DFT results

Within r2SCAN+rVV10, a surface O atom (bonded to Si, and to Mo of the adsorbate; 0.1 Å above the adsorbate-free surface's top heavy atom) beside the adsorbed product of the step O-MoOCl3* + H2O → O-MoCl3(OH)2* (earlier: MoOCl4 binds at O-H and loses Cl as HCl) on α-cristobalite SiO2(101) with 4.9 single silanols per nm² (coverage 0.61 per nm²) (remark: the product may have lower forms) is found to have a bond distance R(O–Si) of 1.64 Å and a surface–adsorbate O–Mo bond length of 1.84 Å.